formula; space group; system; method; remark; result
Pd4Au3Al; I4/mmm, no. 139; neutral gold-on-aluminum antisite (Au_Al), supercell size: 32 atoms, reference: pure elements; PET-OMAD-S (machine-learned potential); -; E_f 2.28 eV
Cu2Ge3O8(100) surface; C2/m, no. 12; d_slab = 4.8 Å; DFT-HSE06; not the ground state; electron affinity χ 4.67 eV
Ir2ZnAl; Fm-3m, no. 225; -; PET-OMat-S (machine-learned potential); -; V/N 13.8 A^3/atom
W5As4; -; (110) film, about 14 Å thick, with Sb for the outermost As; DFT-HSE06; -; WF 4.28 eV
HgInPSe(11-20) surface; R3m, no. 160; d_slab = 6.3 Å; DFT-r2SCAN; -; electron affinity χ 4.25 eV
Ni3Bi2Te2; -; (001) thin film, ≈12-Å-thick layer with the outermost Bi substituted by Sb, indices in the ordered crystal's lattice basis; DFT-PBEsol; -; "mean NN distance 2.551 Å; z_max − z_min of the atomic positions 8.842 Å; distance from a substituted site to the nearest host atom in the film 2.617 Å"
Ta6Fe7(10-11) surface; R-3m, no. 166; d_slab = 4.1 Å; DFT-r2SCAN; -; "electronic density of states near the Fermi level (within about 0.2 eV) 1.046 states/eV per atom; spin polarisation of the electronic states near the Fermi level -13.74 %; maximum spin magnetic moment on a single atom 3.010 Bohr magnetons"
YCo4Sn2Ge4; I-42m; (001) surface, 4.2 Å film; DFT-PBEsol; -; specific surface energy 1.61 J/m2